Computed values

## SnCdCu2Te2S2 in Fmm2, point defect Sb(Sn)
r2SCAN+rVV10 with HSE06 band edges results
(+1/0) charge transition level above the VBM: 0.27 eV
(+1/0) charge transition level below the CBM: 0.29 eV
(0/-1) charge transition level above the VBM: 0.47 eV
(0/-1) charge transition level below the CBM: 0.09 eV

## cubic boron nitride, nearest-neighbor Mg(B)–V(B) pair
PBE0 results
remark: Mg_B–v_B(0) can rearrange into a lower defect; Mg_B–v_B can rearrange into a lower defect
(0/-1) charge transition level above the VBM: 2.17 eV